First-principles data

OH-terminated α-cristobalite SiO2(101) bearing 4.9 single Si–OH groups per square nanometer, C atom (in C3H9O3Si; bonded to 3 H and O) of the adsorbed product of the step O-SiMe3* + O3 → O-SiMe2(OOOMe)* (earlier: SiMe3(NMe2) binds at O-H and loses NMe2 as HNMe2), adsorbed at an areal density of 0.61/nm² / PBEsol ΔSCF on r²SCAN+rVV10 geometries (remark: its lab check passed, but had no case like this; the product may have lower forms) / C 1s BE (vs. E_vac of the adsorbate-free surface, one-point calibration to experiment): 292.41 eV
InGaZnO4 [P2/m], Mn on Ga's site, with its cations ordered, in its lowest form at each charge / DD-r²SCAN (remark: not checked against measurements) / ε(+/0) − Ev: 1.40 eV / dε(+1/0)/dP, referenced to the VBM: 0 meV/GPa / pressure dependence of the (+1/0) level depth below EC, d(EC − ET)/dP: 23 meV/GPa